Simulation summary

- CuTiHf₅Te₂ [Amm2, No. 38]: r2SCAN+SOC (remark: doubtful: it includes the strain energy of another functional's geometry) energy of mixing from Hf6CuTe2 and Ti6CuTe2 in the P-62m structure 20.92 meV/atom
- CuTi₃Hf₃Te₂ [P6̄2m, No. 189]: vdW-DF2 (remark: doubtful: it includes the strain energy of another functional's geometry) energy of mixing from Hf6CuTe2 and Ti6CuTe2 in the P-62m structure 36.04 meV/atom